{"compound": "monoclinic Ta2Pd4Ag2Hg", "space_group": "Cm, #8", "method": "mBEEF", "remark": "doubtful: it includes the strain energy of another functional's geometry", "excess enthalpy over a mechanical mixture of C2/m Ta2Pd4Hg3 and C2/m Ta2Pd4Ag3 [meV atom⁻¹]": -21.48}